First-principles data

formula, symmetry, theory, average volume per atom [Å³/atom]
TaRuP, "F-43m, No. 216", PET-OMat-S (machine-learned potential), 16.8